Crystal, Space group, Case, Method, Remark, Result
subsurface P interstitial in TiSi(210) (Si/Ti termination), -, "axes b < c < a, 1.0 P atoms/nm², most stable site 2.15 to 4.3 Å deep", rev-vdW-DF2, "this method missed its lab check on pure metals; metastable, as a structure with a displaced host atom lies over 1 eV lower", "energy change on absorbing one phosphorus atom from PH3 gas, leaving 3/2 H2 in the gas phase (negative if energy is released) 2.01 eV; energy relative to adsorbed P 3.11 eV"
"SiO2 (amorphous, low density)", -, "reaction Si-O + NH3 → Si-NH2 + H-O of one molecule with one Si-O bond, breaking one 1.63 Å bond picked so that both TS and product lie low in energy, where the target Si has 4 bonds to O and the outgoing O has 2 to Si meeting at 160°", PBE0-D3(BJ) on r²SCAN+rVV10 geometries, the same calculation in r2SCAN+rVV10 missed its lab check on reaction energies; the glass is a bond-switching model, "energy of reaction from the separated gas molecule and glass, negative when energetically favored -0.17 eV"
Co(0001) (clean), -, "band of the bend of NH bonded to C and two Co (mixed with the bend of CH bonded to two C; C-C stretch of CH bonded to two C; the 2nd highest in wavenumber of 3 such; one mode per cell) at the reacting site after the step aniline → NHPh* + H* (aniline dissociates at a bond to H), slab model with a cell area of 0.8 nm²", PBEsol, not checked against measurements; the product may have lower forms, IR intensity per cell with the field normal to the surface 2.6 km/mol
the gas-phase abstraction Ru(CH2CHCHCH2)(PhEt) + O → Ru(cyclo[C(CHCH3)CHCHCHCHCH])(CH2CHCHCH2) + OH, -, PhEt: ethylbenzene, PW6B95-D3(BJ)//ωB97X-D3(BJ), the same calculation in ωB97M-V missed its lab check on transition metals' reaction enthalpies, 298 K reaction enthalpy -62.2 kJ mol⁻¹
"gallium zinc oxide (amorphous, 5 Ga per 1 Zn)", -, "O atom (bonded to 3 Ga; 3.95 Å from the defect) at interstitial H (charge +1; as a hydroxyl; nearest metals Ga at 2.4 Å, Zn at 2.5 Å, Ga at 3.0 Å, Ga at 3.1 Å and Ga at 3.2 Å)", r2SCAN, such values missed their lab check; a learned potential made the glass, ¹⁷O C_Q 5.33 MHz; electric field gradient asymmetry parameter 0.33
TiO2-ended tetragonal SrTiO3(001) after HBr adsorption at 0.8 per nm² on the bare surface, -, in-plane supercell area: 1.21 nm2, r²SCAN+rVV10, -, "mean net atomic charge (Bader) before modification, surface Ti that gains 1 added Br neighbors 2.29 e; q_Ti from Bader analysis, averaged over surface Ti with 1 bonded added Br, after modification 2.28 e; mean interatomic distance, prior to modification, along the Ti–O back bonds that stay intact, for surface Ti binding 1 added Br 1.929 Å; average backbond length to O after the modification for surface Ti bound to 1 of the added Br (intact backbonds only) 2.012 Å"
polar orthorhombic (Pca21) HfO2 with Y on 12.5% of the cation sites and compensating vacancies on 3.12% of the O sites, -, "(111) film at -2% biaxial strain, one quasi-random Hf28Y4O62 cell", r2SCAN, not checked against measurements, calculated band gap (counting any defect levels) 4.40 eV
"a-InGaZnO4 (low density, 5.24 g/cc)", -, "O atom (neighbours Ga at 1.85 Å (which has 4 O), Ga at 1.99 Å (5 O), In at 2.23 Å (6 O), In at 2.47 Å (5 O); 3.33 Å from the defect) at an O vacancy (charge +2; the missing O was bonded to 2 Ga and 1 Zn; nearest metals Zn at 2.3 Å, Ga at 2.5 Å, Ga at 2.7 Å, In at 3.3 Å and Ga at 3.8 Å), broadening = 1 eV, energy calibrated to expt. ZnO peak", r²SCAN with half a core hole, not checked against measurements; a learned potential made the glass; includes a lasting rearrangement of the glass, "O K-edge XANES peak height (absolute cross section, peak 1 of 3) 0.95 Mb; peak absorption cross section at the oxygen K edge (2nd peak out of 3) 1.01 Mb; O K-edge absorption cross section at the 3rd of 3 peaks 0.97 Mb"
oxidation of the Si(OH)3-H Si-H bond by H2O2 in F⁻-containing aqueous solution, -, "alternative pathway (not the lowest found), stepwise oxidation, +3 explicit H2O, 1 M etchant preassociated", r²SCAN-D4/SMD//B3LYP-D4, this method missed its lab check, Gibbs free energy of activation ΔG‡ at 25 °C for the greatest climb from the reactants or any previously reached minimum 68.1 kJ mol⁻¹
gaseous Se(OiPr)2, -, name: diisopropoxoselenium, ωB97M-V//ωB97X-D3(BJ), -, Se 4p character of the vertically ionized orbital 82 %; O 2p character of the vertically ionized orbital 12 %; rms radius of the hole orbital for vertical ionization 1.6 Å
HfO2 (polar orthorhombic Pca2₁) doped with In on 6.25% of the cation sublattice and charge-balanced by vacancies on 1.56% of O sites, -, "(111) film, -2% biaxial strain, Hf30In2O63 SQS cell, homogeneous polarization switching with polar and spacer layers interchanged", LDA, not checked against measurements, "barrier height for polarization switching 50.1 meV per formula unit; energy of the switched state relative to the initial state, with the dopant sites unchanged 15.1 meV per formula unit; half of the polarisation reversal 2P_s along the c-axis 55.5 μC cm⁻²"
β-gallium oxide, #12, "Li atom occupying a Ga lattice site neighboring the O vacancy, +1 charge state, total spin 1/2, 4-coordinate Ga site (average Ga–O distance 1.84 Å) and 3-coordinate O site (average O–Ga distance 1.91 Å), approximate point group C1", HSE06, -, total net spin on gallium atoms -0.02 electrons; total net spin on lithium atoms 0.00 electrons; total net spin on oxygen atoms 1.02 electrons